First-principles data

Q: What does TM give for Sn5S4Se (space group No. 139) (remark: doubtful: it includes the strain energy of another functional's geometry)?
A: The ΔE_f is -0.47 eV atom⁻¹.

Task: estimate the TM result for Hg5SSe4 (space group No. 139).
Answer: density of states within about 0.2 eV of the Fermi energy 0.461 states/eV per atom

Task: estimate the rVV10 result for VSnS2Se2 (space group P-3m1) (on the lattice of NbSnS2Se2).
Answer: average nearest-neighbor distance 2.588 angstrom and ⟨d⟩ from the V site to its 6 NNs 2.574 angstrom

Q: What does HSE give for In8Bi7P (space group F-43m) (remark: doubtful: it includes the strain energy of another functional's geometry)?
A: The mixing enthalpy with respect to F-43m InP and F-43m InBi is 36.95 meV atom⁻¹.